DFT results

formula & space group & system & theory & result & measured \\
\hline
La3V3Tl2C2 & P-4m2 & - & PBE & density 7.798 g/cm³; mean distance to the nearest neighbour 2.464 Å; lattice constant a 4.749 Å; lattice constant c 9.462 Å; mean distance from the La site to its 2 nearest neighbours 2.535 Å & - \\
BSb & I4/mmm & - & PBE & density 6.980 g/cm³; mean distance to the nearest neighbour 2.503 Å; lattice constant a 3.550 Å; lattice constant c 5.005 Å; mean distance from the B site to its 6 nearest neighbours 2.508 Å & - \\
TaTiC & P-3m1 & - & r2SCAN & density 9.887 g/cm³; mean distance to the nearest neighbour 2.162 Å; lattice constant a 3.079 Å; lattice constant c 9.851 Å; mean distance from the Ti site to its 3 nearest neighbours 2.140 Å & - \\
Ni2AlCo & R3m & - & PBE & density 7.255 g/cm³; mean distance to the nearest neighbour 2.466 Å; lattice constant a 2.601 Å; lattice constant c 23.83 Å; mean distance from the Al site to its 12 nearest neighbours 2.545 Å & - \\
Mg2SSe & P3m1 & - & PBEsol & density 2.731 g/cm³; mean distance to the nearest neighbour 2.485 Å; lattice constant a 4.121 Å; lattice constant c 13.20 Å; mean distance from the Mg site to its 4 nearest neighbours 2.509 Å & - \\
SnCdO2 & Pm & - & PBE+D3(BJ) & density 6.337 g/cm³; mean distance to the nearest neighbour 2.158 Å; lattice constant a 5.842 Å; β of the conventional cell 106.2 °; mean distance from the Cd site to its 4 nearest neighbours 2.303 Å & - \\
Fe4HfSc & F-43m & +3% biaxial strain parallel to (110) & PBEsol & density 8.886 g/cm³; mean distance to the nearest neighbour 2.547 Å; shortest distance from Sc to its first shell of neighbours 2.814 Å; longest distance from Sc to its first shell of neighbours 3.038 Å; strain normal to the (110) plane -2.349 % & - \\
rock-salt RbCl & Fm-3m & - & r2SCAN & density 2.780 g/cm³; mean distance to the nearest neighbour 3.305 Å; lattice constant a 6.611 Å; mean distance from the Rb site to its 6 nearest neighbours 3.305 Å & density 2.8 g/cm³ (cubic, given as specific gravity), a = 6.51 Å (fcc, 0 K, extrapolated from room temperature to static limit, zero-point motion removed) \\